With r²SCAN+rVV10, we obtain for a surface Rh atom (bonded to 9 Rh, and to O of the adsorbate; level with the adsorbate-free surface's top heavy atom) beside intact adsorbed dicobalt hexacarbonyl tert-butylacetylene on adsorbate-free Rh(111) (coverage 1.01 per nm²) (remark: at best metastable, as a reacted form is lower) a shortest bond length Rh-Rh of 2.60 Å, a longest bond length Rh-Rh of 2.74 Å and a bond length Rh-O (to the adsorbate) of 2.39 Å.